Relaxed structures from a DFT study of interstitial Ag near the interface of amorphous Al2O3 on amorphous InGa3Zn2O8

They can include metastable forms and reference structures, such as a clean host or a free molecule. Learned potentials proposed many of the starting structures, and made any amorphous part.

A periodic cell (AgAl52Ga30In10O158Zn20, charge +2, net moment 1 μB), relaxed in r2SCAN:
271
Lattice="11 0 0 0 11 0 0 0 25.3497" pbc="T T T"
Ga 8.399 3.801 0.056
O 7.86 9.357 0.179
In 2.476 3.879 0.319
O 0.343 10.058 0.256
Zn 7.253 0.224 0.553
O 9.211 5.464 0.587
Zn 3.638 0.755 0.651
Ga 5.538 5.141 0.941
O 6.153 7.02 0.861
Ga 9.628 9.239 0.863
O 3.71 5.512 1.039
Ga 3.249 7.315 1.029
O 5.75 3.164 1.178
In 0.086 6.248 1.239
O 1.478 7.863 1.253
O 0.264 1.128 1.717
O 2.974 2.348 1.653
Zn 10.779 3.012 1.697
O 8.824 3.104 1.719
O 3.326 10.178 1.704
Ag 8.105 6.735 1.79
Zn 1.459 9.954 1.876
O 6.222 0.358 2.192
O 8.959 10.546 2.154
O 9.915 7.854 2.272
O 0.701 4.548 2.392
Ga 6.027 2.112 2.623
O 3.985 7.817 2.687
O 5.935 5.388 2.843
Ga 10.25 0.449 3.129
Zn 8.302 4.027 3.275
Ga 5.595 7.177 3.309
Ga 2.778 2.047 3.424
O 7.277 7.964 3.379
Ga 3.862 9.918 3.429
In 7.268 10.09 3.492
O 0.391 9.921 3.573
O 4.615 2.499 3.864
O 7.248 2.498 3.946
O 0.957 6.772 3.924
Ga 10.801 8.17 3.885
Zn 4.711 4.51 3.987
O 2.824 0.373 4.092
Ga 1.237 4.835 4.13
O 10.011 1.84 4.319
Zn 2.818 7.157 4.312
O 5.409 9.778 4.394
O 1.751 2.974 4.587
O 3.074 5.244 4.705
O 8.482 5.214 4.69
Zn 8.321 7.049 4.733
O 2.947 8.948 4.971
O 8.624 10.703 4.959
O 5.126 7.216 5.14
Zn 1.603 10.404 5.145
Ga 8.292 1.56 5.19
O 9.798 8.017 5.445
Ga 5.384 2.375 5.595
O 5.783 4.181 5.721
Zn 10.696 2.851 5.877
O 0.487 4.662 5.867
Ga 4.58 8.852 5.971
O 6.617 1.119 6.08
Zn 4.715 5.859 6.394
O 8.766 2.764 6.581
In 2.401 3.803 6.58
In 7.654 4.721 6.62
In 9.16 9.659 6.74
O 0.49 10.223 6.652
O 3.96 2.351 6.774
Zn 10.755 6.205 6.791
O 4.5 10.437 6.987
O 7.103 9.163 7.187
O 1.383 7.03 7.369
Ga 6.277 10.789 7.355
O 0.925 2.393 7.476
O 9.134 5.78 7.574
O 6.209 6.062 7.644
Zn 1.446 0.508 7.837
O 3.603 5.063 7.768
O 4.169 8.054 7.789
Ga 0.864 8.691 7.764
O 8.93 0.204 8.2
O 10.112 8.649 8.368
Ga 4.445 1.899 8.488
In 8.054 2.125 8.563
O 6.128 1.127 8.696
Zn 2.886 6.694 8.731
Ga 3.836 9.792 8.697
O 7.108 3.992 8.773
In 6.169 7.832 8.797
O 1.971 9.603 8.843
O 3.163 0.717 8.943
Ga 5.366 4.838 8.912
Ga 0.363 2.734 9.252
Zn 8.814 5.113 9.359
O 9.632 3.225 9.571
O 5.484 9.69 9.62
O 4.533 3.287 9.687
O 0.258 0.889 9.785
O 1.622 3.955 9.818
Ga 9.501 7.878 9.904
Ga 9.598 10.972 9.934
O 4.84 6.297 9.973
O 7.78 7.278 9.973
Zn 1.937 0.083 10.424
O 10.072 6.228 10.443
Zn 6.272 0.208 10.588
O 8.182 1.031 10.618
O 2.063 6.956 10.573
Ga 3.09 3.347 10.836
O 9.821 9.442 10.973
In 0.776 5.395 11.221
O 3.032 9.784 11.271
O 2.466 1.757 11.527
In 9.175 2.607 11.735
Zn 7.873 6.326 11.768
Ga 4.468 6.361 11.788
Ga 2.207 8.29 11.876
O 3.527 4.685 12.04
O 5.309 1.015 12.057
O 0.015 3.541 12.074
O 8.169 4.45 12.111
O 6.102 6.915 12.412
Zn 3.693 0.122 12.544
O 10.294 1.032 12.798
Ga 1.072 1.536 12.784
Ga 9.882 9.098 12.852
O 3.5 7.473 12.96
O 8.521 7.844 12.968
O 0.653 8.335 12.983
O 0.706 5.651 13.309
Ga 6.189 1.859 13.398
O 1.966 0.023 13.465
Ga 6.761 8.252 13.546
O 8.037 2.112 13.626
O 5.985 3.671 13.658
Zn 4.104 4.122 13.765
Al 7.821 4.096 13.823
O 6.586 10.048 13.765
Al 0.178 4.074 13.863
O 1.383 2.779 14.036
Al 0.743 7.08 14.278
O 9.733 10.021 14.438
Ga 9.458 0.934 14.586
O 9.541 4.039 14.575
O 7.507 5.608 14.788
Al 3.772 7.513 14.808
O 4.223 5.711 14.994
O 5.534 1.363 15.109
O 5.795 7.621 15.088
O 3.418 9.321 15.064
Al 2.031 10.466 15.117
O 2.127 6.841 15.282
O 10.365 7.285 15.318
Al 6.502 10.85 15.307
O 3.32 3.439 15.509
Al 5.89 5.795 15.624
Al 8.809 6.49 15.706
Al 1.519 2.513 15.809
O 0.847 4.308 15.848
Al 2.559 5.15 15.842
O 8.094 0.372 15.911
O 10.571 1.916 15.872
Al 9.986 8.992 15.946
O 2.327 0.944 16.023
O 0.722 9.642 16.031
O 8.304 8.21 16.079
Al 4.83 2.705 16.152
Al 9.866 3.582 16.371
O 5.862 4.131 16.479
O 5.788 9.816 16.517
Al 6.634 8.219 16.727
Al 4.119 9.374 16.711
O 8.17 2.885 16.94
O 9.062 5.2 16.93
O 4.122 7.66 16.991
O 6.742 6.375 17.186
Al 7.39 4.433 17.353
Al 8.061 1.226 17.467
O 4.382 1.938 17.636
O 2.659 5.319 17.587
O 2.969 10.191 17.643
O 1.636 2.581 17.746
Al 1.215 9.619 17.764
Al 2.76 1.02 17.886
Al 2.964 6.989 18.132
O 10.286 9.123 18.114
O 10.414 3.489 18.203
O 6.632 0.641 18.335
Al 1.315 4.344 18.346
O 1.495 7.959 18.259
O 9.459 0.833 18.481
Al 0.023 1.82 18.521
O 6.962 8.557 18.45
O 1.002 0.227 18.562
O 0.242 5.724 18.675
Al 7.362 6.86 18.917
Al 9.571 5.063 18.975
Al 10.856 7.445 18.991
O 7.614 4.759 19.088
O 9.101 6.864 19.096
Al 5.2 1.562 19.178
Al 9.559 10.264 19.34
Al 6.486 10.078 19.351
O 3.473 0.938 19.655
O 3.618 6.804 19.743
O 4.848 9.352 19.658
O 2.07 4.234 20.037
O 5.999 2.921 20.114
O 6.107 6.469 20.11
O 0.59 1.926 20.233
O 8.058 10.08 20.228
Al 1.121 0.171 20.449
Al 6.241 4.714 20.482
O 5.771 0.453 20.613
Al 5.027 7.844 20.64
O 2.227 9.741 20.594
O 9.848 4.732 20.749
O 0.258 7.505 20.726
Al 3.9 10.485 20.664
Al 3.084 5.512 20.787
O 10.562 10.358 20.755
Al 1.472 3.035 21.22
Al 6.604 1.798 21.429
O 4.518 4.679 21.442
Al 1.84 8.158 21.532
Al 0.216 5.799 21.554
O 6.34 8.589 21.689
O 8.308 2.215 21.846
O 1.962 6.284 21.88
O 3.718 8.166 21.904
Al 7.741 9.541 21.887
Al 8.858 3.962 21.994
O 7.276 4.82 21.995
O 2.863 2.431 22.181
O 1.14 0.431 22.253
O 0.666 4.036 22.371
O 4.02 10.906 22.509
Al 4.253 3.4 22.636
Al 10.759 10.212 22.562
O 9.255 9.05 22.691
O 5.735 2.442 22.832
O 7.218 0.046 22.885
Al 2.604 0.858 23.02
O 10.265 6.023 23.04
O 0.958 8.883 23.038
Al 8.54 1.333 23.419
Al 6.722 5.731 23.419
Al 9.48 7.481 23.544
Al 4.285 7.923 23.516
Al 5.491 10.751 23.507
O 9.312 3.679 23.732
O 5.213 6.486 23.684
O 10.063 0.521 23.834
O 7.786 7.076 23.902
Al 0.008 4.349 23.959
O 5.448 9.127 24.23
O 4.127 3.473 24.398
O 2.167 0.792 24.694
Al 5.793 2.614 24.729
O 2.956 8.052 24.677
O 6.711 4.505 24.772
Al 1.141 8.515 24.788
O 5.287 0.831 24.916
O 7.641 1.931 24.852
Al 6.73 8.113 24.914
O 1.105 5.321 24.993
O 10.383 7.869 25.016
O 0.437 2.838 25.079
Al 0.426 0.96 25.176

A periodic cell (AgAl52Ga30In10O158Zn20, charge +2, net moment 1 μB), relaxed in r2SCAN:
271
Lattice="11 0 0 0 11 0 0 0 25.3497" pbc="T T T"
Ga 8.397 3.707 0.031
O 9.664 5.094 0.152
O 7.92 9.365 0.194
In 2.468 3.887 0.306
O 0.348 10.054 0.268
Zn 7.445 0.25 0.604
Zn 3.63 0.78 0.667
Ga 5.553 5.126 0.929
Ga 9.655 9.186 0.927
O 6.097 7.067 0.952
Ga 3.292 7.312 1.02
O 3.734 5.499 1.088
O 5.734 3.15 1.152
In 0.159 6.24 1.216
O 1.519 7.878 1.248
O 2.967 2.369 1.649
Ag 8.242 6.302 1.568
O 0.235 1.172 1.719
Zn 10.687 3.059 1.724
O 3.349 10.187 1.693
O 8.715 3.207 1.784
Zn 1.488 9.947 1.876
O 8.981 10.572 2.143
O 6.273 0.364 2.152
O 9.931 7.802 2.267
O 0.708 4.555 2.389
Ga 6.018 2.099 2.6
O 4.035 7.834 2.659
O 6.056 5.33 2.825
Ga 10.277 0.45 3.138
Ga 5.716 7.194 3.114
Zn 8.07 4.135 3.31
O 7.334 8.024 3.33
Ga 2.78 2.076 3.422
Ga 3.883 9.944 3.421
In 7.284 10.095 3.489
O 0.405 9.919 3.559
O 4.62 2.523 3.845
O 1.051 6.793 3.903
Ga 10.852 8.149 3.85
O 7.199 2.487 3.98
Zn 4.747 4.548 3.966
O 2.81 0.391 4.059
Ga 1.266 4.868 4.117
O 10.035 1.847 4.312
Zn 2.934 7.16 4.275
O 5.421 9.887 4.407
O 1.746 2.991 4.586
Zn 8.373 7.084 4.574
O 3.111 5.231 4.695
O 8.55 5.256 4.717
O 2.98 8.967 4.945
O 5.144 7.236 5.025
O 8.646 10.72 4.951
Zn 1.626 10.399 5.13
Ga 8.335 1.587 5.184
O 9.86 7.993 5.43
Ga 5.463 2.418 5.553
O 5.841 4.229 5.691
Zn 10.735 2.899 5.837
O 0.523 4.709 5.856
Ga 4.634 8.868 5.915
O 6.684 1.181 6.142
Zn 4.778 5.917 6.343
In 2.447 3.833 6.548
O 8.81 2.816 6.558
In 7.704 4.789 6.62
O 4.022 2.385 6.736
Zn 10.755 6.263 6.72
In 9.177 9.647 6.702
O 0.531 10.242 6.655
O 4.528 10.454 6.966
O 7.121 9.177 7.183
Ga 6.302 10.806 7.338
O 1.389 7.047 7.392
O 0.955 2.428 7.454
O 9.182 5.822 7.612
O 6.243 6.093 7.629
O 3.66 5.093 7.727
O 4.205 8.064 7.733
Zn 1.472 0.548 7.8
Ga 0.893 8.716 7.767
O 8.941 0.217 8.153
Ga 4.463 1.91 8.45
O 10.132 8.699 8.366
In 8.048 2.13 8.494
Ga 3.857 9.801 8.646
O 6.132 1.12 8.71
Zn 2.922 6.718 8.684
O 7.119 4.004 8.755
In 6.183 7.852 8.781
O 3.163 0.744 8.913
Ga 5.375 4.854 8.869
O 2.012 9.59 8.867
Ga 0.371 2.745 9.223
Zn 8.852 5.089 9.354
O 9.629 3.207 9.538
O 5.46 9.681 9.632
O 4.544 3.297 9.659
O 0.271 0.897 9.76
O 1.64 3.965 9.789
O 4.849 6.308 9.948
Ga 9.506 7.876 9.863
Ga 9.614 10.963 9.877
O 7.78 7.318 9.983
Zn 1.951 0.096 10.4
O 10.074 6.24 10.455
Zn 6.267 0.207 10.573
O 8.192 1.002 10.592
O 2.115 6.978 10.568
Ga 3.108 3.354 10.807
O 9.836 9.444 10.945
In 0.818 5.427 11.158
O 3.015 9.822 11.317
O 2.472 1.787 11.545
In 9.145 2.582 11.678
Zn 7.872 6.326 11.74
Ga 4.458 6.374 11.756
Ga 2.219 8.309 11.879
O 10.998 3.544 11.961
O 3.521 4.696 12.022
O 5.315 1.022 12.053
O 8.191 4.449 12.111
O 6.097 6.9 12.406
Zn 3.689 0.156 12.556
O 10.305 1.096 12.812
Ga 1.088 1.579 12.807
Ga 9.878 9.082 12.804
O 3.499 7.469 12.966
O 8.519 7.832 12.965
O 0.658 8.333 12.981
O 0.681 5.643 13.273
Ga 6.185 1.868 13.393
O 1.96 0.077 13.496
Ga 6.754 8.245 13.526
O 8.034 2.127 13.624
O 5.98 3.679 13.652
Al 0.073 4.068 13.674
Zn 4.1 4.146 13.75
Al 7.817 4.092 13.814
O 6.584 10.04 13.763
O 1.295 2.869 14.072
Al 0.744 7.06 14.255
O 9.727 10.029 14.378
Ga 9.457 0.949 14.571
O 9.561 4.064 14.579
O 7.51 5.596 14.789
Al 3.764 7.506 14.811
O 4.225 5.709 15.006
O 5.536 1.361 15.103
O 5.801 7.616 15.081
O 3.383 9.317 15.061
Al 2.006 10.476 15.129
O 2.114 6.803 15.277
O 10.364 7.279 15.293
Al 6.507 10.849 15.299
O 3.309 3.434 15.493
Al 5.894 5.789 15.619
Al 8.811 6.481 15.696
Al 1.471 2.514 15.839
O 8.107 0.36 15.904
O 10.561 1.913 15.873
Al 2.581 5.134 15.877
Al 9.967 8.997 15.857
O 2.303 0.954 16.031
O 0.679 9.658 16.044
Al 4.821 2.7 16.141
O 0.877 4.289 16.14
O 8.311 8.208 16.073
Al 9.887 3.583 16.38
O 5.857 4.123 16.474
O 5.782 9.816 16.509
Al 6.631 8.217 16.715
Al 4.107 9.389 16.696
O 8.176 2.879 16.924
O 9.064 5.202 16.937
O 4.119 7.673 16.968
O 6.745 6.37 17.18
Al 7.387 4.418 17.345
Al 8.073 1.219 17.464
O 4.376 1.932 17.625
O 2.715 5.327 17.623
O 2.945 10.19 17.634
O 1.62 2.528 17.803
Al 1.186 9.624 17.778
Al 2.748 1.02 17.9
Al 2.979 7.008 18.122
O 10.384 3.471 18.231
Al 1.266 4.34 18.216
O 10.292 9.106 18.179
O 6.636 0.638 18.326
O 1.494 7.956 18.259
O 6.963 8.547 18.439
O 9.457 0.821 18.499
O 0.985 0.207 18.613
Al 0.017 1.816 18.583
O 0.22 5.733 18.647
Al 7.348 6.849 18.917
Al 10.836 7.439 18.909
Al 9.558 5.042 18.958
O 7.61 4.743 19.082
O 9.096 6.856 19.137
Al 5.198 1.568 19.167
Al 6.48 10.067 19.334
Al 9.552 10.261 19.376
O 3.462 0.944 19.649
O 3.616 6.825 19.734
O 4.845 9.325 19.666
O 1.963 4.237 20.023
O 5.979 2.892 20.141
O 6.087 6.442 20.094
O 8.039 10.07 20.24
O 0.546 1.909 20.304
Al 1.119 0.162 20.485
Al 6.212 4.685 20.482
O 5.723 0.419 20.576
O 2.259 9.75 20.614
O 9.844 4.676 20.721
Al 3.045 5.484 20.674
O 0.259 7.481 20.727
Al 5.029 7.824 20.652
Al 3.941 10.518 20.661
O 10.572 10.299 20.788
Al 1.417 3.059 21.267
O 4.448 4.677 21.402
Al 6.584 1.695 21.473
Al 0.133 5.671 21.601
Al 1.905 8.258 21.597
O 8.289 2.169 21.718
O 1.84 6.36 21.697
O 6.346 8.537 21.705
Al 8.796 3.906 21.908
O 3.72 8.111 21.942
Al 7.702 9.563 21.914
O 7.259 4.827 21.988
O 2.835 2.438 22.185
O 1.146 0.401 22.28
O 0.661 4.093 22.458
O 4.022 10.899 22.52
Al 4.237 3.41 22.628
Al 10.735 10.227 22.613
O 9.227 9.054 22.715
O 7.14 0.095 22.816
O 5.733 2.472 22.827
Al 2.607 0.863 23.038
O 10.138 6.019 22.997
O 0.951 8.875 23.049
Al 8.681 1.566 23.401
Al 6.73 5.737 23.433
Al 4.34 7.897 23.544
O 9.281 3.427 23.586
Al 9.437 7.492 23.583
Al 5.486 10.745 23.551
O 5.184 6.41 23.678
O 10.072 0.545 23.839
O 7.763 7.073 24.008
Al 10.875 4.422 24.112
O 5.487 9.108 24.254
O 4.126 3.493 24.387
O 2.157 0.818 24.707
Al 5.757 2.592 24.723
O 2.981 8.052 24.665
O 6.757 4.516 24.782
Al 1.162 8.513 24.81
O 5.242 0.848 24.907
O 7.651 1.915 24.856
O 1.224 5.379 24.924
O 10.406 7.839 25.019
Al 6.75 8.141 25.045
O 0.401 2.863 25.113
Al 0.427 0.99 25.209

A periodic cell (AgAl52Ga30In10O158Zn20, charge +3), relaxed in r2SCAN:
271
Lattice="11 0 0 0 11 0 0 0 25.3497" pbc="T T T"
Ga 8.389 3.724 0.04
O 9.657 5.128 0.182
O 7.909 9.374 0.205
In 2.468 3.886 0.296
O 0.362 10.073 0.282
Zn 7.382 0.247 0.567
Zn 3.631 0.785 0.67
Ga 5.551 5.119 0.924
O 6.096 7.067 0.924
Ga 9.659 9.21 0.924
Ga 3.307 7.316 1.009
O 3.735 5.501 1.072
O 5.75 3.145 1.153
In 0.17 6.267 1.233
O 1.535 7.89 1.245
O 2.97 2.376 1.65
Ag 8.241 6.362 1.561
O 0.239 1.199 1.73
Zn 10.691 3.082 1.726
O 3.36 10.2 1.712
O 8.721 3.221 1.786
Zn 1.5 9.924 1.887
O 6.278 0.356 2.161
O 9.005 10.57 2.159
O 9.948 7.82 2.27
O 0.717 4.574 2.393
Ga 6.034 2.095 2.603
O 4.05 7.827 2.653
O 6.057 5.328 2.815
Ga 10.295 0.46 3.147
Ga 5.725 7.188 3.113
Zn 8.064 4.138 3.307
O 7.357 7.999 3.311
Ga 2.784 2.081 3.421
Ga 3.91 9.969 3.434
In 7.315 10.083 3.472
O 0.427 9.928 3.579
O 4.626 2.519 3.839
O 1.055 6.808 3.906
Ga 10.849 8.163 3.863
O 7.211 2.481 3.985
Zn 4.752 4.537 3.96
O 2.834 0.407 4.088
Ga 1.274 4.888 4.12
Zn 2.935 7.177 4.249
O 10.038 1.839 4.337
O 5.456 9.864 4.4
O 1.759 3.019 4.581
Zn 8.368 7.082 4.608
O 3.132 5.258 4.715
O 8.538 5.251 4.72
O 3.017 8.967 4.942
O 5.192 7.224 5.03
O 8.647 10.703 4.968
Zn 1.656 10.387 5.145
Ga 8.33 1.568 5.197
O 9.865 7.988 5.445
Ga 5.447 2.394 5.554
O 5.816 4.208 5.69
Zn 10.709 2.921 5.845
O 0.519 4.723 5.856
Ga 4.674 8.858 5.915
O 6.674 1.165 6.146
Zn 4.755 5.913 6.329
O 8.8 2.801 6.574
In 2.442 3.826 6.551
In 7.687 4.746 6.604
O 3.998 2.362 6.729
Zn 10.764 6.264 6.747
In 9.17 9.633 6.72
O 0.582 10.238 6.69
O 4.546 10.433 6.969
O 7.117 9.148 7.191
O 1.397 7.035 7.413
Ga 6.319 10.791 7.359
O 0.935 2.464 7.455
O 9.177 5.79 7.585
O 6.239 6.076 7.592
O 3.667 5.088 7.717
O 4.228 8.032 7.714
Zn 1.452 0.595 7.778
Ga 0.906 8.713 7.799
O 8.907 0.203 8.163
Ga 4.436 1.869 8.438
O 10.135 8.678 8.362
In 8.037 2.131 8.527
Ga 3.863 9.76 8.638
O 6.114 1.108 8.719
O 7.106 4.007 8.738
Zn 2.939 6.722 8.701
In 6.198 7.82 8.794
O 3.127 0.688 8.865
Ga 5.364 4.817 8.861
O 2.051 9.45 8.968
Ga 0.357 2.754 9.236
Zn 8.861 5.131 9.377
O 9.621 3.229 9.559
O 4.514 3.264 9.638
O 5.473 9.657 9.63
O 0.263 0.882 9.724
O 1.636 3.95 9.81
O 4.876 6.281 9.918
O 7.832 7.184 9.934
Ga 9.536 7.864 9.886
Ga 9.592 10.976 9.892
Zn 1.942 0.046 10.375
O 10.214 6.25 10.373
Zn 6.247 0.209 10.586
O 8.18 1.033 10.592
O 2.299 6.91 10.677
Ga 3.101 3.312 10.816
O 9.794 9.442 10.942
In 0.861 5.396 11.224
O 3.03 9.826 11.348
O 2.446 1.734 11.508
In 9.157 2.612 11.705
Ga 4.301 6.405 11.698
Zn 7.733 6.329 11.757
Ga 2.208 8.339 11.928
O 3.497 4.664 12.019
O 5.292 1.046 12.05
O 10.991 3.561 12.052
O 8.154 4.479 12.093
O 5.976 6.971 12.342
Zn 3.673 0.176 12.579
O 10.276 1.055 12.777
Ga 1.056 1.536 12.773
Ga 9.826 9.073 12.806
O 8.434 7.852 12.928
O 3.448 7.478 13.027
O 0.611 8.32 12.958
O 0.75 5.634 13.311
Ga 6.173 1.879 13.395
O 1.936 0.042 13.496
Ga 6.668 8.272 13.502
O 8.023 2.135 13.611
O 5.974 3.694 13.647
Al 0.154 4.072 13.829
Al 7.811 4.109 13.81
Zn 4.094 4.159 13.755
O 6.531 10.065 13.761
O 1.356 2.784 14.031
Al 0.743 7.071 14.262
O 9.699 10.026 14.373
Ga 9.435 0.949 14.557
O 9.529 4.067 14.562
O 7.484 5.616 14.775
Al 3.737 7.514 14.85
O 4.191 5.712 15.021
O 5.516 1.379 15.106
O 5.773 7.622 15.081
O 3.369 9.326 15.095
Al 1.989 10.472 15.141
O 2.085 6.84 15.328
O 10.331 7.289 15.255
Al 6.475 10.861 15.306
O 3.292 3.438 15.506
Al 5.869 5.793 15.618
Al 8.788 6.49 15.687
O 10.548 1.92 15.848
Al 1.488 2.51 15.808
Al 9.949 8.998 15.845
O 8.082 0.371 15.895
O 0.818 4.297 15.881
Al 2.531 5.139 15.856
O 2.296 0.945 16.047
O 8.299 8.217 16.085
O 0.655 9.661 16.055
Al 4.801 2.709 16.154
Al 9.866 3.592 16.356
O 5.845 4.129 16.474
O 5.763 9.82 16.518
Al 6.617 8.223 16.712
Al 4.09 9.387 16.727
O 8.169 2.888 16.926
O 9.049 5.213 16.927
O 4.101 7.667 16.991
O 6.727 6.377 17.176
Al 7.375 4.425 17.341
Al 8.057 1.228 17.456
O 4.361 1.941 17.642
O 2.639 5.309 17.607
O 2.933 10.197 17.666
O 1.61 2.582 17.77
Al 1.162 9.631 17.795
Al 2.732 1.033 17.91
Al 2.936 6.989 18.121
O 10.398 3.502 18.206
O 10.292 9.128 18.218
O 6.623 0.646 18.322
Al 1.28 4.34 18.348
O 1.48 7.965 18.272
O 6.937 8.55 18.443
O 9.442 0.843 18.495
O 0.979 0.242 18.599
Al 0.002 1.834 18.563
O 0.216 5.748 18.657
Al 7.331 6.85 18.907
Al 9.547 5.063 18.952
Al 10.827 7.467 18.978
O 7.598 4.752 19.079
O 9.077 6.865 19.117
Al 5.186 1.574 19.182
Al 6.466 10.081 19.326
Al 9.544 10.288 19.382
O 3.439 0.955 19.667
O 3.591 6.803 19.738
O 4.83 9.331 19.663
O 5.99 2.887 20.15
O 1.971 4.265 20.08
O 6.073 6.447 20.093
O 8.024 10.075 20.234
O 0.551 1.947 20.28
Al 1.112 0.192 20.478
Al 6.217 4.681 20.485
O 5.714 0.417 20.576
Al 4.996 7.815 20.623
O 2.223 9.753 20.614
O 9.855 4.72 20.716
O 0.248 7.481 20.734
Al 3.904 10.512 20.667
Al 3.056 5.504 20.769
O 10.547 10.37 20.8
Al 1.398 3.065 21.301
O 4.483 4.672 21.415
Al 6.601 1.688 21.478
Al 0.173 5.749 21.599
Al 1.844 8.212 21.565
O 8.305 2.188 21.733
O 6.35 8.544 21.669
O 1.92 6.331 21.843
Al 8.825 3.934 21.907
O 3.72 8.148 21.914
Al 7.711 9.589 21.913
O 7.275 4.837 21.984
O 2.832 2.464 22.205
O 1.141 0.443 22.274
O 0.613 4.09 22.463
O 4.007 10.912 22.522
Al 4.252 3.408 22.635
Al 10.739 10.254 22.611
O 9.223 9.085 22.723
O 7.125 0.102 22.8
O 5.737 2.457 22.835
Al 2.602 0.883 23.041
O 10.152 6.032 23.013
O 0.943 8.899 23.049
Al 8.71 1.61 23.415
Al 6.74 5.748 23.42
Al 4.32 7.909 23.52
Al 5.476 10.764 23.534
O 9.27 3.46 23.609
O 5.191 6.434 23.634
Al 9.452 7.517 23.573
O 10.082 0.57 23.856
O 7.772 7.091 23.986
Al 10.863 4.458 24.098
O 5.5 9.111 24.204
O 4.141 3.494 24.396
O 2.159 0.844 24.713
Al 5.766 2.586 24.724
O 2.988 8.071 24.664
O 6.758 4.541 24.785
Al 1.165 8.535 24.801
O 5.258 0.835 24.922
O 7.65 1.927 24.855
O 1.216 5.391 24.933
O 10.406 7.862 25.024
Al 6.751 8.151 25.022
O 0.396 2.889 25.123
Al 0.429 1.004 25.221
